DFT results

C on O's site with added H near the interface of amorphous Al2O3 on amorphous InGaZn4O7, 1.9 Å into the amorphous InGaZn4O7 from interface 1 by TASK (remark: one site in one model; shallow levels aren't counted; the passivant doesn't stay bonded at the defect; includes a wider rearrangement of the stack) => stable charge state at the a-InGaZn₄O₇ VBM 7 e, stable charge q with the Fermi energy at the amorphous InGaZn₄O₇ conduction-band edge -1 e